Calculated properties

Formula, Symmetry, System, Theory, E_vac − EF [eV]
tetragonal LaMgPtGe2, "I-4m2, no. 119", "(101) surface plane, top layer Mg, then Ge", DFT (r2SCAN), 3.5
Ti2MnCoRh2Ga2, P-4m2, "(101) surface, ending in 2 Ti over 2 Rh", DFT (r2SCAN), 3.3